Computed values

Calculations on Zr4N4AtI3 (space group Fmm2) with HSE06+D3 yield an I–neighbour distance averaged over the 2 closest atoms of 2.960 Å.